Calculated properties

Calculations on ordered Sc0.875Al0.125N in R-3m with PET-OMat-S (machine-learned potential) yield a Voigt–Reuss–Hill shear modulus of 143.5 GPa, a Young's modulus (Voigt–Reuss–Hill average) of 346.8 GPa, a c11 of 399.3 GPa, a c12 of 108.3 GPa, a c13 of 86.27 GPa and a c33 of 426.6 GPa.